{"formula": "monoclinic Rb₂WClI₃Br₂", "sg": "Cm, No. 8", "xc": "optB88-vdW", "remark": "doubtful: it includes the strain energy of another functional's geometry", "E_f [eV atom⁻¹]": -1.23}
{"formula": "Sr2NH", "sg": "R-3m", "xc": "HSE06", "E_f [eV atom⁻¹]": -0.61}
{"formula": "rhombohedral CdZn₂S₃", "sg": "R3m, No. 160", "xc": "BLYP", "remark": "doubtful: it includes the strain energy of another functional's geometry", "E_f [eV atom⁻¹]": -0.81}
{"formula": "CaTaGe", "sg": "P4/nmm", "xc": "LDA", "remark": "doubtful: it includes the strain energy of another functional's geometry", "E_f [eV atom⁻¹]": -0.48}